HfZr3O8 [Amm2, No. 38], +1% uniaxial strain along [100] | PBEsol | mean electron mass: 0.79 m_e